{"compound": "Rb2CrSe2", "space_group": "#71", "method": "HSE06 hybrid DFT", "computed band gap [eV]": 2.5}
{"compound": "HfSi2N4", "space_group": "#148", "method": "r2SCAN+rVV10", "computed band gap [eV]": 3.2}
{"compound": "K9Co7O16", "space_group": "C2", "method": "r2SCAN+U", "computed least direct gap [eV]": 1.20}
{"compound": "Nb3V2Te4", "space_group": "#8", "method": "r2SCAN meta-GGA", "volume [Å³/atom]": 23}